Calculated properties

r2SCAN meta-GGA predicts that Ti3C2O (C2/m, No. 12) has an electron-phonon resistivity at 300 K of 18.0 micro-ohm cm.